First-principles data

We ran rVV10 on CuSnO₂ (Cm) and found that its ρ is 5.771 g/cm^3, its ⟨d_NN⟩ is 1.978 angstrom, its unit cell dimension a is 6.038 angstrom, its unit-cell edge length b is 4.219 angstrom, its unit cell dimension c is 9.728 angstrom and its interaxial angle β in the conventional cell is 95.71 deg.

When HgCd7S6Se2 (Cm) is calculated with PBE, the ρ is 5.136 g/cm^3, the ⟨d_NN⟩ is 2.582 angstrom, the unit cell dimension a is 28.64 angstrom, the unit-cell edge length b is 4.248 angstrom, the unit cell dimension c is 7.356 angstrom and the interaxial angle β in the conventional cell is 104.9 deg.